Computed values

Co2SeS3 (P21, #4) | r²SCAN | max. atomic moment 1.16 μ_B | saturation magnetization 0.26 T | Fermi-level spin polarization magnitude 100 % | E(lowest non-FM order) − E(FM) 44 meV per magnetic atom
CuPt2Lu (Fm-3m, #225) | GGA-PBE | centroid of the occupied copper d states -2.12 eV